First-principles data

N2O adsorbed on Ru(0001) precovered with 1 ML H in fcc hollows, coverage 0.99 per nm², intact
functional: r2SCAN+rVV10
shortest adsorbate-surface O(ads)···Ru(surf) contact (non-bonded): 3.60 angstrom
largest Δr(N–O) upon adsorption: 0.001 angstrom
largest N-N bond length change upon adsorption: 0.000 angstrom